tetragonal Mg3Cd3Zn4Sn2 (I4/mmm, No. 139)
functional: BLYP
remark: doubtful: it includes the strain energy of another functional's geometry
Mg3Zn2Sn–Cd3Zn2Sn mixing energy (P4/mmm endmembers as reference): -9.942 meV atom⁻¹